Computed values

Crystal, Symmetry, Functional, Calculated maximum bandgap in the neighbourhood of the Fermi energy [eV], Calculated energy of the lowest unoccupied state relative to the highest occupied state [eV]
perovskite KMgF3, Pm-3m, PBE+D3, 7.279, 7.279